Simulation summary

compound  case  method  remark  result
gas-phase dissociation MoF5(NHMe) → MoF5 + NHMe  -  PBE0-D3(BJ)//ωB97X-D3(BJ)  not checked against measurements  bond dissociation energy at 0 K 2.10 eV
attack by H₂O₂, with retention of its O–O bond, that ruptures the In–O bond of an In(OH)F(H₂O)-OIn(OH)₂(H₂O) cluster representing In₂O₃ in aqueous medium  3 added explicit waters, c(etchant) = 1 mol/L, via initial addition of the new group to the metal  ωB97M-V/C-PCM//B3LYP-D4  this method missed its lab check; the change with temperature is unreliable; the metal has fewer neighbors than in many solids, so may react far more easily than its film; the metal may hold too few waters; ωB97M-V's barriers on metals are below measured ones; forms with a further bridge, which can be much lower, were left out  log10 of the per-bond transition state theory rate in s⁻¹ at 80 °C in 1 M etchant 5.2
α-AlF₃(11-20) slab  reaction Al* + 3 F* + 3 HCl(g) → Al vacancy + AlCl3(g) + 3 HF(g) at a top Al atom (originally bonded to 5 F), 1.39 nm² slab cell  r2SCAN+rVV10  this method missed its lab check on which materials etch  overall reaction energy, normalized per atom removed 4.95 eV
clean W(110) surface  reaction Hf(NMe2)4 → Hf(NMe2)3* + NMe2* (Hf(NMe2)4 = tetrakis(dimethylamido)hafnium) at a full inhibitor layer of methanethiol (bound by MeSH → CH3S* + ½ H2; 8.1 per nm²), less one molecule per cell,, supercell area 1.48 nm², p_gas = 10 Pa  transition-state theory on optB88-vdW//r2SCAN+rVV10  not checked against measurements; a higher saddle may lie on the way; an unconfirmed saddle; the inhibitors move aside, over an unknown barrier; the reference layer relaxed to a lower form; with estimated vibrations  log10 k_fwd (k_fwd in s⁻¹, adsorbed reactant) at 250 °C -27.4